{"formula": "Ca₆SeS₄", "sg": "C2/m", "xc": "r2SCAN+D4", "remark": "doubtful", "mean electron effective mass [m_e]": 0.61}
{"formula": "Mg₂CdZnO₄", "sg": "R3m", "xc": "PBEsol", "mean electron effective mass [m_e]": 0.25}
{"formula": "PtPbF₆", "sg": "R-3", "xc": "AK13", "remark": "doubtful", "mean electron effective mass [m_e]": 1.71}
{"formula": "SnTiO₃", "sg": "P2₁/m", "xc": "r2SCAN+rVV10", "remark": "doubtful", "mean electron effective mass [m_e]": 3.08}